1. melilite-type BeCa2Si2O7: r²SCAN formation energy -3.24 eV/atom